Computed values

With r2SCAN+rVV10, we obtain for Cu<sub>2</sub>Bi<sub>4</sub>Te (R-3m, no. 166) a formation energy of 0.07 eV/atom.

Calculations on LuMgHf2N4 (Imma) (wavelength: 633, thickness: 10) with PBEsol, from the optical spectrum yield an ω<sub>p</sub>,intra of 5.00 eV.

With r2SCAN, we obtain for Bi<sub>4</sub>Ni<sub>2</sub>O<sub>9</sub> (P2<sub>1</sub>/c, no. 14) a magnetic moment per atom of 0.00 μB/atom.

With PBEsol, we obtain for Li<sub>2</sub>Pd<sub>2</sub>H<sub>5</sub> (P4/mmm, no. 123) a volume of 8.4 Å3/atom.

With r2SCAN+U, we obtain for spinel MnFe<sub>2</sub>O<sub>4</sub> (temperature: 300, grain: 50) a Γ<sub>4ph</sub>/Γ<sub>total</sub> of heat-carrying phonons at room temperature (r2SCAN+U, BTE) of 4.5 %, a phonon mean free path at 50% cumulative lattice thermal conductivity at room temperature (BTE, r2SCAN+U) of 119.0 nm and a normalised phonon thermal conductivity κ<sub>ph</sub>/κ<sub>ph</sub>,bulk at grain size d = 50 nm and T = 300 K (r2SCAN+U) of 36 %.

With r2SCAN, we obtain for the (10-10) Ca<sub>3</sub>Mg<sub>6</sub>SnGeSi<sub>3</sub> surface (P6<sub>3</sub>, no. 173) a surface energy per unit area of 0.96 J m-2.

With r2SCAN+D4, we obtain for the (001) Y<sub>2</sub>Hg<sub>9</sub>Ge<sub>4</sub>F<sub>24</sub> surface (P-1, no. 2) a work function φ of 3.73 eV.

With r2SCAN, we obtain for the (100) Ge<sub>2</sub>As<sub>2</sub>S<sub>7</sub> surface (Pc, no. 7) an IP of 6.69 eV.